DFT results

r2SCAN+rVV10 predicts that tetragonal lead fluoride iodide (space group P4/nmm) has a lowest optical phonon frequency of 41 cm-1 and a phonon ω_max of 334 cm-1.